DFT results

| compound | space group | functional | remark | result |
|---|---|---|---|---|
| ZnGeAs2 | P-4m2, tetragonal | r²SCAN+SOC | The undoped crystal's own electrons and holes change the coefficient by 10 μV/K or more up to 10²⁰ per cm³ at 300 K, up to 10²⁰ at 600 K and up to 10²⁰ at 900 K, and the second set's often at heavier doping and lower temperature too. Those values, of which some even have their sign reversed, hang on the overlap, and on giving electrons and holes the same relaxation time. r2SCAN can close a real gap | σ_a/τ (undoped, 300 K) 10 ×10¹⁸ per Ω m s; σ_a/τ (undoped, 600 K) 13 ×10¹⁸ per Ω m s; σ_a/τ (undoped, 900 K) 17 ×10¹⁸ per Ω m s; intrinsic electrical conductivity in the c direction divided by the relaxation time at 300 K 7.7 ×10¹⁸ per Ω m s; intrinsic electrical conductivity in the c direction divided by the relaxation time at 600 K 9.8 ×10¹⁸ per Ω m s; intrinsic electrical conductivity in the c direction divided by the relaxation time at 900 K 13 ×10¹⁸ per Ω m s |
| Ca4Hf4O11 | Pm, monoclinic | HSE06+SOC | - | electrical conductivity per relaxation time σ/τ of the undoped material at 900 K 0.00043 ×10¹⁸ per Ω m s |
| Al2GeSe | I-42d, tetragonal | r²SCAN+SOC | - | σ_a/τ (undoped, 900 K) 0.0012 ×10¹⁸ per Ω m s; intrinsic electrical conductivity in the c direction divided by the relaxation time at 900 K 0.0011 ×10¹⁸ per Ω m s |
| BaAu2SiSe3S | P1 | r²SCAN+SOC | The undoped crystal's own electrons and holes change the coefficient by 10 μV/K or more up to 10¹⁸ per cm³ at 900 K, and the second set's often at heavier doping and lower temperature too. Those values hang on the gap, and on giving electrons and holes the same relaxation time. r2SCAN usually makes a gap too narrow. HSE06 gives these bands a gap of 1.41 eV | electrical conductivity per relaxation time σ/τ of the undoped material in its most conductive direction at 600 K 0.00027 ×10¹⁸ per Ω m s; electrical conductivity per relaxation time σ/τ of the undoped material in its most conductive direction at 900 K 0.011 ×10¹⁸ per Ω m s; undoped electrical conductivity over relaxation time along the second principal axis at 600 K 0.00020 ×10¹⁸ per Ω m s; undoped electrical conductivity over relaxation time along the second principal axis at 900 K 0.0087 ×10¹⁸ per Ω m s; σ_3/τ (undoped, 600 K) 0.00018 ×10¹⁸ per Ω m s; σ_3/τ (undoped, 900 K) 0.0078 ×10¹⁸ per Ω m s |
| BaSbSe2F | P-1, triclinic | HSE06+SOC | - | electrical conductivity per relaxation time σ/τ of the undoped material at 900 K 0.00025 ×10¹⁸ per Ω m s |
| β-BaZn2As2 | I4/mmm | HSE06+SOC | - | electrical conductivity per relaxation time σ/τ of the undoped material at 300 K 0.0058 ×10¹⁸ per Ω m s; electrical conductivity per relaxation time σ/τ of the undoped material at 600 K 0.21 ×10¹⁸ per Ω m s; electrical conductivity per relaxation time σ/τ of the undoped material at 900 K 0.89 ×10¹⁸ per Ω m s |
| AgSbS | Pnma, orthorhombic | r²SCAN+SOC | The undoped crystal's own electrons and holes change the coefficient by 10 μV/K or more up to 10¹⁸ per cm³ at 300 K, up to 10¹⁹ at 600 K and up to 10²⁰ at 900 K, and the second set's often at heavier doping and lower temperature too. Those values, of which some even have their sign reversed, hang on the gap, and on giving electrons and holes the same relaxation time. r2SCAN usually makes a gap too narrow. HSE06 gives these bands a gap of 0.70 eV | electrical conductivity per relaxation time σ/τ of the undoped material at 300 K 0.016 ×10¹⁸ per Ω m s; electrical conductivity per relaxation time σ/τ of the undoped material at 600 K 0.48 ×10¹⁸ per Ω m s; electrical conductivity per relaxation time σ/τ of the undoped material at 900 K 2.0 ×10¹⁸ per Ω m s |
| ordered Ba0.5Sr1.5Ge | Pmc2_1, orthorhombic | r²SCAN+SOC | The undoped crystal's own electrons and holes change the coefficient by 10 μV/K or more up to 10¹⁸ per cm³ at 600 K and up to 10¹⁹ at 900 K, and the second set's often at heavier doping and lower temperature too. Those values, of which some even have their sign reversed, hang on the gap, and on giving electrons and holes the same relaxation time. r2SCAN usually makes a gap too narrow. HSE06 gives these bands a gap of 0.54 eV | σ_a/τ (undoped, 300 K) 0.0024 ×10¹⁸ per Ω m s; σ_a/τ (undoped, 600 K) 0.22 ×10¹⁸ per Ω m s; σ_a/τ (undoped, 900 K) 1.2 ×10¹⁸ per Ω m s; σ_b/τ (undoped, 300 K) 0.00035 ×10¹⁸ per Ω m s; σ_b/τ (undoped, 600 K) 0.037 ×10¹⁸ per Ω m s; σ_b/τ (undoped, 900 K) 0.25 ×10¹⁸ per Ω m s |
| NaSmTe2 | R-3m | DFT-HSE06 | - | electrical conductivity per relaxation time σ/τ of the undoped material at 900 K 0.00027 ×10¹⁸ per Ω m s |
| Sr2CaIn2As4 | C2/m, monoclinic | HSE06+SOC | - | electrical conductivity per relaxation time σ/τ of the undoped material at 600 K 0.0057 ×10¹⁸ per Ω m s; electrical conductivity per relaxation time σ/τ of the undoped material at 900 K 0.11 ×10¹⁸ per Ω m s |
| HfZrTiNi2Pd2As4 | Pm, monoclinic | r²SCAN+SOC | The undoped crystal's own electrons and holes change the coefficient by 10 μV/K or more up to 10²⁰ per cm³ at 300 K, up to 10²¹ at 600 K and up to 10²¹ at 900 K, and the second set's often at heavier doping and lower temperature too. Those values, of which some even have their sign reversed, hang on the overlap, and on giving electrons and holes the same relaxation time. r2SCAN can close a real gap. HSE06 gives these bands no gap | electrical conductivity per relaxation time σ/τ of the undoped material at 300 K 13 ×10¹⁸ per Ω m s; electrical conductivity per relaxation time σ/τ of the undoped material at 600 K 17 ×10¹⁸ per Ω m s; electrical conductivity per relaxation time σ/τ of the undoped material at 900 K 21 ×10¹⁸ per Ω m s |
| In4S3 | Pnnm, orthorhombic | HSE06+SOC | - | electrical conductivity per relaxation time σ/τ of the undoped material at 600 K 0.00017 ×10¹⁸ per Ω m s; electrical conductivity per relaxation time σ/τ of the undoped material at 900 K 0.0093 ×10¹⁸ per Ω m s |
| Na3As-type Rb3Sb | - | r²SCAN+SOC | The undoped crystal's own electrons and holes change the coefficient by 10 μV/K or more up to 10¹⁹ per cm³ at 600 K and up to 10²⁰ at 900 K, and the second set's often at heavier doping and lower temperature too. Those values, of which some even have their sign reversed, hang on the gap, and on giving electrons and holes the same relaxation time. r2SCAN usually makes a gap too narrow. HSE06 gives these bands a gap of 0.59 eV | σ_a/τ (undoped, 300 K) 0.00091 ×10¹⁸ per Ω m s; σ_a/τ (undoped, 600 K) 0.17 ×10¹⁸ per Ω m s; σ_a/τ (undoped, 900 K) 1.1 ×10¹⁸ per Ω m s; intrinsic electrical conductivity in the c direction divided by the relaxation time at 300 K 0.0012 ×10¹⁸ per Ω m s; intrinsic electrical conductivity in the c direction divided by the relaxation time at 600 K 0.23 ×10¹⁸ per Ω m s; intrinsic electrical conductivity in the c direction divided by the relaxation time at 900 K 1.4 ×10¹⁸ per Ω m s |
| Ag3AsS4 | Pmn2_1, orthorhombic | HSE06+SOC | - | σ_a/τ (undoped, 900 K) 0.00047 ×10¹⁸ per Ω m s; σ_b/τ (undoped, 900 K) 0.00039 ×10¹⁸ per Ω m s; intrinsic electrical conductivity in the c direction divided by the relaxation time at 900 K 0.00032 ×10¹⁸ per Ω m s |
| ordered Cd0.5Zn0.5Se | Pmn2_1, orthorhombic | r²SCAN+SOC | - | σ_a/τ (undoped, 900 K) 0.0016 ×10¹⁸ per Ω m s; σ_b/τ (undoped, 900 K) 0.0014 ×10¹⁸ per Ω m s; intrinsic electrical conductivity in the c direction divided by the relaxation time at 900 K 0.0015 ×10¹⁸ per Ω m s |
| CoAuS2 | R-3m, rhombohedral | r²SCAN+SOC | The undoped crystal's own electrons and holes change the coefficient by 10 μV/K or more up to 10¹⁹ per cm³ at 600 K and up to 10²⁰ at 900 K, and the second set's often at heavier doping and lower temperature too. Those values, of which some even have their sign reversed, hang on the gap, and on giving electrons and holes the same relaxation time. r2SCAN usually makes a gap too narrow. HSE06 gives these bands a gap of 1.19 eV | σ_a/τ (undoped, 300 K) 0.00029 ×10¹⁸ per Ω m s; σ_a/τ (undoped, 600 K) 0.082 ×10¹⁸ per Ω m s; σ_a/τ (undoped, 900 K) 0.75 ×10¹⁸ per Ω m s; intrinsic electrical conductivity in the c direction divided by the relaxation time at 300 K 0.00060 ×10¹⁸ per Ω m s; intrinsic electrical conductivity in the c direction divided by the relaxation time at 600 K 0.16 ×10¹⁸ per Ω m s; intrinsic electrical conductivity in the c direction divided by the relaxation time at 900 K 1.4 ×10¹⁸ per Ω m s |
| rocksalt ZnO | - | r²SCAN+SOC | - | electrical conductivity per relaxation time σ/τ of the undoped material at 900 K 0.0013 ×10¹⁸ per Ω m s |
| AgZn3InS5 | P1, triclinic | r²SCAN+SOC | - | electrical conductivity per relaxation time σ/τ of the undoped material at 900 K 0.00013 ×10¹⁸ per Ω m s |
| TeSe3O | P1, triclinic | HSE06+SOC | - | electrical conductivity per relaxation time σ/τ of the undoped material at 900 K 4.8e-05 ×10¹⁸ per Ω m s |
| CaSb2Te4 | R-3m, rhombohedral | HSE06+SOC | - | electrical conductivity per relaxation time σ/τ of the undoped material at 300 K 2.7e-05 ×10¹⁸ per Ω m s; electrical conductivity per relaxation time σ/τ of the undoped material at 600 K 0.014 ×10¹⁸ per Ω m s; electrical conductivity per relaxation time σ/τ of the undoped material at 900 K 0.14 ×10¹⁸ per Ω m s |
| BaPdAs2 | Cmcm, orthorhombic | HSE06+SOC | - | intrinsic electrical conductivity in the c direction divided by the relaxation time at 300 K 470 ×10¹⁸ per Ω m s; intrinsic electrical conductivity in the c direction divided by the relaxation time at 600 K 470 ×10¹⁸ per Ω m s; intrinsic electrical conductivity in the c direction divided by the relaxation time at 900 K 470 ×10¹⁸ per Ω m s |
| InMo3Se3 | P6_3/m, hexagonal | r²SCAN+SOC | The undoped crystal's own electrons and holes change the coefficient by 10 μV/K or more up to 10²⁰ per cm³ at 300 K, up to 10²⁰ at 600 K and up to 10²⁰ at 900 K, and the second set's often at heavier doping and lower temperature too. Those values, of which some even have their sign reversed, hang on the overlap, and on giving electrons and holes the same relaxation time. r2SCAN can close a real gap. HSE06 gives these bands no gap | electrical conductivity per relaxation time σ/τ of the undoped material at 300 K 60 ×10¹⁸ per Ω m s; electrical conductivity per relaxation time σ/τ of the undoped material at 600 K 67 ×10¹⁸ per Ω m s; electrical conductivity per relaxation time σ/τ of the undoped material at 900 K 68 ×10¹⁸ per Ω m s |
| β-SnSe | Cmcm, orthorhombic | r²SCAN+SOC | The undoped crystal's own electrons and holes change the coefficient by 10 μV/K or more up to 10¹⁸ per cm³ at 600 K and up to 10¹⁹ at 900 K, and the second set's often at heavier doping and lower temperature too. Those values hang on the gap, and on giving electrons and holes the same relaxation time. r2SCAN usually makes a gap too narrow. HSE06 gives these bands a gap of 0.45 eV | intrinsic electrical conductivity in the c direction divided by the relaxation time at 300 K 0.0085 ×10¹⁸ per Ω m s; intrinsic electrical conductivity in the c direction divided by the relaxation time at 600 K 0.37 ×10¹⁸ per Ω m s; intrinsic electrical conductivity in the c direction divided by the relaxation time at 900 K 1.8 ×10¹⁸ per Ω m s |
| SrAgScTe3 | P2_1/m, monoclinic | r²SCAN+SOC | The undoped crystal's own electrons and holes change the coefficient by 10 μV/K or more up to 10¹⁸ per cm³ at 600 K and up to 10¹⁹ at 900 K, and the second set's often at heavier doping and lower temperature too. Those values hang on the gap, and on giving electrons and holes the same relaxation time. r2SCAN usually makes a gap too narrow. HSE06 gives these bands a gap of 0.81 eV | σ_3/τ (undoped, 300 K) 8.7e-05 ×10¹⁸ per Ω m s; σ_3/τ (undoped, 600 K) 0.018 ×10¹⁸ per Ω m s; σ_3/τ (undoped, 900 K) 0.13 ×10¹⁸ per Ω m s |
| ZnInGaSe4 | I-4, tetragonal | r²SCAN+SOC | - | electrical conductivity per relaxation time σ/τ of the undoped material at 900 K 0.00021 ×10¹⁸ per Ω m s |
| KCu3Se2 | C2/m | HSE06+SOC | - | electrical conductivity per relaxation time σ/τ of the undoped material at 600 K 0.00033 ×10¹⁸ per Ω m s; electrical conductivity per relaxation time σ/τ of the undoped material at 900 K 0.015 ×10¹⁸ per Ω m s |
| Sb3AsTe6 | P2_1/m, monoclinic | HSE06+SOC | - | electrical conductivity per relaxation time σ/τ of the undoped material at 300 K 0.017 ×10¹⁸ per Ω m s; electrical conductivity per relaxation time σ/τ of the undoped material at 600 K 0.54 ×10¹⁸ per Ω m s; electrical conductivity per relaxation time σ/τ of the undoped material at 900 K 1.9 ×10¹⁸ per Ω m s |
| Ca2MgSb2 | Cmc2_1, orthorhombic | HSE06+SOC | - | electrical conductivity per relaxation time σ/τ of the undoped material at 600 K 0.00080 ×10¹⁸ per Ω m s; electrical conductivity per relaxation time σ/τ of the undoped material at 900 K 0.023 ×10¹⁸ per Ω m s |
| TbRhSi3 | I4mm, tetragonal | DFT-HSE06 | - | σ_a/τ (undoped, 300 K) 490 ×10¹⁸ per Ω m s; σ_a/τ (undoped, 600 K) 490 ×10¹⁸ per Ω m s; σ_a/τ (undoped, 900 K) 480 ×10¹⁸ per Ω m s; intrinsic electrical conductivity in the c direction divided by the relaxation time at 300 K 370 ×10¹⁸ per Ω m s; intrinsic electrical conductivity in the c direction divided by the relaxation time at 600 K 370 ×10¹⁸ per Ω m s; intrinsic electrical conductivity in the c direction divided by the relaxation time at 900 K 370 ×10¹⁸ per Ω m s |
| Cu2CdGeS4 | I-42m | r²SCAN+SOC | The undoped crystal's own electrons and holes change the coefficient by 10 μV/K or more up to 10¹⁹ per cm³ at 900 K, and the second set's often at heavier doping and lower temperature too. Those values hang on the gap, and on giving electrons and holes the same relaxation time. r2SCAN usually makes a gap too narrow. HSE06 gives these bands a gap of 1.60 eV | σ_a/τ (undoped, 600 K) 0.0040 ×10¹⁸ per Ω m s; σ_a/τ (undoped, 900 K) 0.085 ×10¹⁸ per Ω m s; intrinsic electrical conductivity in the c direction divided by the relaxation time at 600 K 0.0045 ×10¹⁸ per Ω m s; intrinsic electrical conductivity in the c direction divided by the relaxation time at 900 K 0.093 ×10¹⁸ per Ω m s |
| Sr3GeO | Imma | HSE06+SOC | - | intrinsic electrical conductivity in the c direction divided by the relaxation time at 300 K 1.8e-05 ×10¹⁸ per Ω m s; intrinsic electrical conductivity in the c direction divided by the relaxation time at 600 K 0.014 ×10¹⁸ per Ω m s; intrinsic electrical conductivity in the c direction divided by the relaxation time at 900 K 0.17 ×10¹⁸ per Ω m s |
| RbAg3S2 | C2/m, monoclinic | r²SCAN+SOC | The undoped crystal's own electrons and holes change the coefficient by 10 μV/K or more up to 10¹⁸ per cm³ at 600 K and up to 10¹⁹ at 900 K, and the second set's often at heavier doping and lower temperature too. Those values, of which some even have their sign reversed, hang on the gap, and on giving electrons and holes the same relaxation time. r2SCAN usually makes a gap too narrow. HSE06 gives these bands a gap of 1.15 eV | σ_3/τ (undoped, 300 K) 2e-05 ×10¹⁸ per Ω m s; σ_3/τ (undoped, 600 K) 0.015 ×10¹⁸ per Ω m s; σ_3/τ (undoped, 900 K) 0.17 ×10¹⁸ per Ω m s |